Simulation summary

DFT (LDA) gives NaCl-type BaSe an effective isotropic shear modulus μ of 24.3 GPa, an isotropic modulus of elasticity E of 61.6 GPa, a Poisson's ratio (polycrystalline average) of 0.268, an elastic constant C11 of 104 GPa, an elastic constant C12 of 14.2 GPa and an elastic constant C13 of 14.2 GPa.